Computed values

TMCS adsorbed on a bare In0.5Ga0.5As(110) surface, coverage 0.69 per nm², intact | r2SCAN+rVV10 (remark: the alloy is an ordered stand-in) | shortest Cl(adsorbate)-In(surface) bond length: 2.84 angstrom | largest-magnitude change in Si-Cl bond length on adsorption (signed): 0.051 angstrom
AlCl3/hydroxylated bixbyite In2O3(111), bridging OH density 3.4 nm⁻², coverage 0.56 per nm², intact | r2SCAN+rVV10 (remark: at best metastable, as a reacted form is lower in r2SCAN+rVV10) | shortest Cl(adsorbate)-In(surface) bond length: 2.78 angstrom | shortest Al(adsorbate)-O(surface) bond length: 1.76 angstrom | closest H···Cl hydrogen-bonding contact, surface O-H as donor: 2.24 angstrom | largest-magnitude change in Al-Cl bond length on adsorption (signed): 0.146 angstrom